Calculated properties

Task: estimate the r²SCAN result for Al on Y's site next to interstitial O in cubic Y2O3 [Ia-3] (charge -2, C1 symmetry, local vibrational mode: the 5th highest of 5) (remark: its lab check passed, but had no case like this; may lie within the host's longitudinal optical band).
Answer: harmonic ¹⁶O → ¹⁸O isotope shift for the defect O atom -6.2 cm⁻¹

Task: estimate the r²SCAN result for Al on Si's site next to interstitial C in 4H-SiC [P63mc] (4H polytype, charge +3, Cs symmetry, local vibrational mode: the highest of 7 found about its light atoms, an asymmetric C-C-C stretch) (remark: further local modes may be missing).
Answer: change in harmonic wavenumber when the defect's carbon-12 atom is replaced by carbon-13 -42.6 cm⁻¹ and ¹²C→¹³C isotope shift of the harmonic frequency for one C atom 1.32 Å from the defect's C -15.2 cm⁻¹

Task: estimate the r²SCAN result for a defect pair of O incorporated on the P sublattice and Mg incorporated on the Ga sublattice in zinc-blende GaP [F-43m, no. 216] (charge -1, Cs symmetry, local vibrational mode: the 2nd highest of 3).
Answer: harmonic ¹⁶O → ¹⁸O isotope shift for the defect O atom -25.4 cm⁻¹

Task: estimate the r²SCAN result for a defect pair of the H interstitial and a substitutional S dopant in C [Fd-3m, no. 227] (charge +1, C3v symmetry, local vibrational mode: the highest of 2, mainly a stretch of S-H).
Answer: deuterium isotopic shift Δν in the harmonic approximation (D substituted for the defect H) -899.6 cm⁻¹, harmonic H/D frequency ratio with the defect's H replaced by D 1.397 and isotopic shift of the harmonic frequency on replacing ³²S with ³⁴S at one site 1.27 Å from the H atom of the defect -2.0 cm⁻¹